monoclinic Mg2HgTe3 in No. 9, electron transport by HSE06 + spin-orbit coupling => S (600 K, doping 1e+18 cm⁻³) -352 μV/K, S (600 K, doping 1e+19 cm⁻³) -170 μV/K, S (600 K, doping 1e+20 cm⁻³) -66 μV/K
orthorhombic Ba3Se2S in No. 71, electron transport by r²SCAN + spin-orbit coupling => S (600 K, doping 1e+18 cm⁻³) -589 μV/K, S (600 K, doping 1e+19 cm⁻³) -391 μV/K, S (600 K, doping 1e+20 cm⁻³) -201 μV/K, S (600 K, doping 1e+21 cm⁻³) -63 μV/K
monoclinic tantalum diarsenide in No. 12, mobile holes (h⁺) by r²SCAN + spin-orbit coupling (remark: The undoped crystal's own electrons and holes change the coefficient by 10 μV/K or more up to 10²⁰ per cm³ at 300 K, up to 10²⁰ at 600 K and up to 10²¹ at 900 K, and the second set's often at heavier doping and lower temperature too. Those values, of which some even have their sign reversed, hang on the overlap, and on giving electrons and holes the same relaxation time. r2SCAN can close a real gap. HSE06 gives these bands no gap) => S (600 K, doping 1e+18 cm⁻³) -15 μV/K, S (600 K, doping 1e+19 cm⁻³) -13 μV/K, S (600 K, doping 1e+20 cm⁻³) 7 μV/K, S (600 K, doping 1e+21 cm⁻³) 56 μV/K
monoclinic antimony(III) sulfide in No. 12, mobile holes (h⁺) by HSE06 + spin-orbit coupling => S (600 K, doping 1e+18 cm⁻³) 698 μV/K, S (600 K, doping 1e+19 cm⁻³) 500 μV/K, S (600 K, doping 1e+20 cm⁻³) 303 μV/K, S (600 K, doping 1e+21 cm⁻³) 109 μV/K
hexagonal SrGaSn in No. 194, electron transport by r²SCAN + spin-orbit coupling (remark: The undoped crystal's own electrons and holes change the coefficient by 10 μV/K or more up to 10²¹ per cm³ at 300 K, up to 10²¹ at 600 K and up to 10²¹ at 900 K, and the second set's often at heavier doping and lower temperature too. Those values hang on the overlap, and on giving electrons and holes the same relaxation time. r2SCAN can close a real gap. HSE06 gives these bands no gap) => S (600 K, doping 1e+18 cm⁻³) -24 μV/K, S (600 K, doping 1e+19 cm⁻³) -24 μV/K, S (600 K, doping 1e+20 cm⁻³) -25 μV/K, S (600 K, doping 1e+21 cm⁻³) -33 μV/K
orthorhombic HgCd2Se2S in No. 36, mobile holes (h⁺) by HSE06 + spin-orbit coupling => S (600 K, doping 1e+18 cm⁻³) 608 μV/K, S (600 K, doping 1e+19 cm⁻³) 411 μV/K, S (600 K, doping 1e+20 cm⁻³) 224 μV/K, S (600 K, doping 1e+21 cm⁻³) 94 μV/K
MgCd3Te4 in I-42m, electrons by r²SCAN + spin-orbit coupling => S (600 K, doping 1e+18 cm⁻³) -324 μV/K, S (600 K, doping 1e+19 cm⁻³) -147 μV/K, S (600 K, doping 1e+20 cm⁻³) -47 μV/K
GaAl3N4 in P-43m, holes by r²SCAN + spin-orbit coupling => S (600 K, doping 1e+18 cm⁻³) 804 μV/K, S (600 K, doping 1e+19 cm⁻³) 606 μV/K, S (600 K, doping 1e+20 cm⁻³) 408 μV/K, S (600 K, doping 1e+21 cm⁻³) 214 μV/K
orthorhombic La2ZnO4 in No. 62, mobile holes (h⁺) by HSE06 + spin-orbit coupling => S (600 K, doping 1e+18 cm⁻³) 776 μV/K, S (600 K, doping 1e+19 cm⁻³) 577 μV/K, S (600 K, doping 1e+20 cm⁻³) 380 μV/K, S (600 K, doping 1e+21 cm⁻³) 189 μV/K
CaMoO4 in C2/m, holes by r²SCAN + spin-orbit coupling (remark: The holes are so heavy that they may hop rather than move in bands, which the calculation assumes) => S (600 K, doping 1e+18 cm⁻³) 843 μV/K, S (600 K, doping 1e+19 cm⁻³) 645 μV/K, S (600 K, doping 1e+20 cm⁻³) 447 μV/K, S (600 K, doping 1e+21 cm⁻³) 253 μV/K
orthorhombic Bi2SeS2 in No. 71, mobile holes (h⁺) by HSE06 + spin-orbit coupling => S (600 K, doping 1e+18 cm⁻³) 325 μV/K, S (600 K, doping 1e+19 cm⁻³) 342 μV/K, S (600 K, doping 1e+20 cm⁻³) 187 μV/K, S (600 K, doping 1e+21 cm⁻³) 70 μV/K
magnesium metasilicate ilmenite, mobile holes (h⁺) by HSE06 + spin-orbit coupling => S (600 K, doping 1e+18 cm⁻³) 866 μV/K, S (600 K, doping 1e+19 cm⁻³) 668 μV/K, S (600 K, doping 1e+20 cm⁻³) 470 μV/K, S (600 K, doping 1e+21 cm⁻³) 274 μV/K